* hydroxylated (111)-oriented slab of bixbyite In2O3 with 3.4 bridged OH groups per nm², Sn atom (in C6H18N3Sn; bonded to 3 N, and to O of the surface) of the adsorbed product of the step O-H* + Sn(NMe2)4 → O-Sn(NMe2)3* + HNMe2, coverage 0.56 per nm²: r²SCAN on r²SCAN+rVV10 geometries (remark: the product may have lower forms) ground-state QTAIM charge of Sn 2.12 e, net Bader charge of the core-ionized tin atom, core-hole charge included 2.33 e, gain in QTAIM electron population of the adsorbate due to the core hole (exaggerates the charge transfer) 0.30
* Ta2C [P-3m1], Sn on Ta's site: r2SCAN meta-GGA Bader charge on Sn 0.14 e, atomic magnetic moment of tin 0 μ_B, Ω_rel 2.7 Å3, minimum Sn-C distance 2.46 Å, minimum Sn-Ta distance 2.85 Å